[HISS] zinc-blende SiGe (space group F-43m, cubic), Ga-vacancy pair (GaSi–VSi), ordered-alloy cell, N↑ − N↓ equivalent to 1 μB with defect charge 0 and 0 μB with defect charge -1 (remark: the same atoms are lower as another defect; the spin is unsure; may be a broken-symmetry spin state; one vibration describes it poorly; such values missed their lab check): Huang Rhys factor (charge 0, from the geometry of charge -1) = 19, effective phonon energy (charge 0, along the 0/-1 configuration coordinate) = 9 meV, Huang Rhys factor (charge -1, from the geometry of charge 0) = 27, effective phonon energy (charge -1, along the 0/-1 configuration coordinate) = 10 meV, emission width at 0 K (electron capture at charge 0) = 0.08 eV, emission width at 0 K (hole capture at charge -1) = 0.03 eV
[r²SCAN with HSE06 band edges] o-hafnia (space group Pca21, orthorhombic), Mn at the Hf position (MnHf) (remark: a lower state may be missing; a charge may not be stable; less sure for a partly filled d or f shell; the carriers may be the host's own; the host's gap may be too narrow; this method missed its lab check): transition level above valence band (+3/+1) = 0.00 eV, transition level below conduction band (+3/+1) = 6.08 eV